DFT results

Task: estimate the optB88-vdW//r2SCAN+rVV10 result for the reaction [C8H17O3P]H* + HfCp(NMe2)3 → [C8H17O3P]Hf(C5H5)(NMe2)2* + HNMe2 (HfCp(NMe2)3 = (cyclopentadienyl)tris(dimethylamido)hafnium) at a full inhibitor layer of octylphosphonic acid (bound by OctPO3H2 + OH* → PC8H17O3* + H* + H2O; 5.0 per nm²), less one molecule per cell, on OH-terminated amorphous HfO2 (6.7 OH nm⁻²) (1.19 nm² cell) (remark: not checked against measurements; from a constrained structure, not a true saddle; one patch of a glass that a learned potential made; the reference layer relaxed to a lower form).
Answer: E_TS relative to the separated reactants 4.04 eV and energy barrier with respect to the adsorbed state 5.14 eV

Task: estimate the RPBE//r2SCAN+rVV10 result for the reaction MoOF3* + H2 → MoHOF2* + HF on TiN(111) with a full layer of O in the places of the next N, and H on one O in three, carrying the product of O-H* + MoOF4 → O-MoOF3* + HF (0.93 nm² cell) (remark: not checked against measurements; the reference surface relaxed to a lower form).
Answer: E_TS relative to the separated reactants 1.40 eV, energy change of reaction from isolated reactants to adsorbed products 1.00 eV, energy of the separated products relative to the separated reactants 0.96 eV and byproduct desorption energy, E_des -0.04 eV